Simulation summary

At the r2SCAN level, SrCaZrTiO6 [I-4] (remark: doubtful: it includes the strain energy of another functional's geometry) shows a ΔE_mix vs. I4/m Sr2ZrTiO6 and I4/m Ca2ZrTiO6 of 3.061 meV per atom.